Simulation summary

Q: What does r²SCAN give for calcium monophosphide (CaP) in P-62m?
A: The max. EO coefficient rij is 0.35 pm/V, the largest EO figure of merit n³r is 5.27 pm/V and the maximum n³r/ε with ε along the applied field is 0.52 pm/V.

Q: What does r²SCAN and r²SCAN+rVV10 give for Ag2MgTiSe4 in I-4?
A: The max. EO coefficient rij is 8.06 pm/V, the largest EO figure of merit n³r is 162 pm/V and the maximum n³r/ε with ε along the applied field is 15.2 pm/V.